| crystal | case | theory | remark | result |
|---|---|---|---|---|
| V_Si near the SiO2/Si0.75Ge0.25(001) interface (Si0.75Ge0.25 strain-relaxed) | 7.9 Å into Si0.75Ge0.25 from interface no. 1, site having 1 Ge and 3 Si atoms as bonding partners | HSE06 | one site in one model; the defect moves or rebonds away from this site; this method missed its lab check; includes rebonding | vertical CTL from q = -1 to q = -2 with respect to the Si0.75Ge0.25 VBM 1.03 eV; reorganization energy in the final charge state, q = -1 → -2 0.31 eV; vertical CTL from q = -2 to q = -1 with respect to the Si0.75Ge0.25 VBM 0.50 eV; reorganization energy in the final charge state, q = -2 → -1 0.21 eV; 1D configuration coordinate offset ΔQ, charge states -1/-2 3.9 amu^½ Å |
| N on Si's site near the interface of pseudomorphic Si0.75Ge0.25 on Si(001) | d = 2.4 Å from interface 1 into Si0.75Ge0.25, NN: 4 Si | HSE06 | one site in one model; this method missed its lab check | vertical CTL from q = 0 to q = -1 with respect to the Si0.75Ge0.25 VBM 0.79 eV; reorganization energy in the final charge state, q = 0 → -1 0.19 eV; vertical CTL from q = -1 to q = 0 with respect to the Si0.75Ge0.25 VBM 0.30 eV; reorganization energy in the final charge state, q = -1 → 0 0.29 eV; 1D configuration coordinate offset ΔQ, charge states 0/-1 2.3 amu^½ Å |